## La₂Au₂Bi (space group P4/mbm)
r²SCAN+rVV10 results
plasma frequency ω_p: 3.43 eV
r.m.s. Fermi speed: 5.28 ×10⁵ m/s
product of resistivity and mean free path: 23.0 ×10⁻¹⁶ Ω m²
min. plasma freq.: 3.29 eV
max. plasma freq.: 3.70 eV
resistivity–mean free path product along the best axis: 19.2 ×10⁻¹⁶ Ω m²

## LaSi₂ (lanthanum disilicide) (space group P6/mmm)
r2SCAN meta-GGA results
plasma frequency ω_p: 6.15 eV
r.m.s. Fermi speed: 6.79 ×10⁵ m/s
product of resistivity and mean free path: 9.44 ×10⁻¹⁶ Ω m²
min. plasma freq.: 4.30 eV
max. plasma freq.: 6.89 eV
resistivity–mean free path product along the best axis: 7.76 ×10⁻¹⁶ Ω m²

## RbV₅Se₈ (space group C2/m)
r2SCAN meta-GGA results
plasma frequency ω_p: 0.51 eV
r.m.s. Fermi speed: 1.21 ×10⁵ m/s
product of resistivity and mean free path: 258 ×10⁻¹⁶ Ω m²
min. plasma freq.: 0.41 eV
max. plasma freq.: 0.61 eV
resistivity–mean free path product along the best axis: 188 ×10⁻¹⁶ Ω m²

## MnNi₁₄Sb (space group P4/mmm)
r2SCAN meta-GGA results
plasma frequency ω_p: 4.01 eV
r.m.s. Fermi speed: 2.45 ×10⁵ m/s
product of resistivity and mean free path: 11.0 ×10⁻¹⁶ Ω m²
min. plasma freq.: 3.97 eV
max. plasma freq.: 4.09 eV
resistivity–mean free path product along the best axis: 10.8 ×10⁻¹⁶ Ω m²

## In₁₂Ga₆Bi (space group P1̄)
r2SCAN meta-GGA results
plasma frequency ω_p: 4.62 eV
r.m.s. Fermi speed: 7.22 ×10⁵ m/s
product of resistivity and mean free path: 17.9 ×10⁻¹⁶ Ω m²
min. plasma freq.: 4.13 eV
max. plasma freq.: 5.07 eV
resistivity–mean free path product along the best axis: 15.4 ×10⁻¹⁶ Ω m²

## YMgSn (space group Pnma)
r2SCAN meta-GGA results
plasma frequency ω_p: 2.66 eV
r.m.s. Fermi speed: 3.83 ×10⁵ m/s
product of resistivity and mean free path: 28.8 ×10⁻¹⁶ Ω m²
min. plasma freq.: 2.13 eV
max. plasma freq.: 3.03 eV
resistivity–mean free path product along the best axis: 24.1 ×10⁻¹⁶ Ω m²

## Pd₁₄AgBi (space group P4/mmm)
r2SCAN meta-GGA results
plasma frequency ω_p: 3.52 eV
r.m.s. Fermi speed: 2.50 ×10⁵ m/s
product of resistivity and mean free path: 11.4 ×10⁻¹⁶ Ω m²
min. plasma freq.: 3.24 eV
max. plasma freq.: 3.66 eV
resistivity–mean free path product along the best axis: 10.8 ×10⁻¹⁶ Ω m²

## VRhB₃ (space group Cmcm)
r2SCAN meta-GGA results
plasma frequency ω_p: 3.77 eV
r.m.s. Fermi speed: 3.87 ×10⁵ m/s
product of resistivity and mean free path: 14.8 ×10⁻¹⁶ Ω m²
min. plasma freq.: 2.88 eV
max. plasma freq.: 4.21 eV
resistivity–mean free path product along the best axis: 11.7 ×10⁻¹⁶ Ω m²

## Y₂MgAl₃ (space group P6₃/mmc)
r2SCAN meta-GGA results
plasma frequency ω_p: 3.46 eV
r.m.s. Fermi speed: 3.77 ×10⁵ m/s
product of resistivity and mean free path: 17.1 ×10⁻¹⁶ Ω m²
min. plasma freq.: 3.17 eV
max. plasma freq.: 3.59 eV
resistivity–mean free path product along the best axis: 16.6 ×10⁻¹⁶ Ω m²

## Sc4Rh7Ge6 (space group Im-3m)
r2SCAN meta-GGA results
plasma frequency ω_p: 2.85 eV
r.m.s. Fermi speed: 3.27 ×10⁵ m/s
product of resistivity and mean free path: 21.4 ×10⁻¹⁶ Ω m²

## La2Au2Zn (space group C2/m)
r2SCAN meta-GGA results
plasma frequency ω_p: 2.76 eV
r.m.s. Fermi speed: 2.83 ×10⁵ m/s
product of resistivity and mean free path: 20.4 ×10⁻¹⁶ Ω m²
min. plasma freq.: 2.53 eV
max. plasma freq.: 2.88 eV
resistivity–mean free path product along the best axis: 18.8 ×10⁻¹⁶ Ω m²

## CaNi₄Sb₁₂ (space group Im3̄)
r2SCAN meta-GGA results
plasma frequency ω_p: 3.41 eV
r.m.s. Fermi speed: 3.82 ×10⁵ m/s
product of resistivity and mean free path: 18.1 ×10⁻¹⁶ Ω m²